unsupported 8-cation-layer (101) slab cleaved from ferroelectric o-ZrO₂ (Pca21), polar axis c, in-plane lattice relaxed, with areas as cut, with 1 × (OH⁻ added on the positive face and H⁺ added on the negative face) per 37 Å² cell; HSE06 on r2SCAN+rVV10 geometries (remark: not checked against measurements; rough, as the bare film leaves this phase); energy change from the bare film (per pair of charges put on the faces, taking up H2O, negative if favorable): -2.084 eV